Simulation summary

Calculations on ScSeBr (Pmmn) with the study of doping limits (r2SCAN+rVV10, against HSE06's band edges) yield a p-type pinning level E_pin − E_VBM of 0.29 eV and an n-type pinning energy below the CBM of -0.34 eV.
Calculations on ZnAlAsS (Pmn2_1) with the study of doping limits (r2SCAN, against HSE06's band edges) yield a p-type pinning level E_pin − E_VBM of 0.31 eV, an n-type pinning energy below the CBM of 0.80 eV and a larger of the doping-limit offsets E_C − E_lim(n) and E_lim(p) − E_V of 0.80 eV.